First-principles data

TiTaMn4 (F-43m) | r2SCAN | incompressibility 130 GPa
Zn2Pd3Mn (P4/mmm, no. 123) | r2SCAN | maximum sphere-projected spin moment 4.14 μ_B
Ni3O5B (P2/m, no. 10) | r2SCAN+U | volume 9 Å³/atom
C13H10NO2P (C2) | r2SCAN+rVV10 | hole effective mass at 6° from [10−1] 4.2 m_0 | hole effective mass at 30° from [101] 12 m_0 | hole effective mass along b 30 m_0